Computed values

formula	symmetry	method	net magnetization [μ_B/atom]
Cr₃NiO₆	#2	r2SCAN+U	0.00
CoHg₂MgTe₄	#121	r2SCAN+rVV10	0.00